DFT results

- perovskite YScO3, temperature: 300: DFT (PBEsol) lattice thermal conductivity along c at 300 K by the Boltzmann equation in PBEsol 3.02 W/(m K); vs lab value: YScO3 (cubic sesquioxide, Ia-3): thermal conductivity = 4.1 W/(m K) (single crystal, undoped)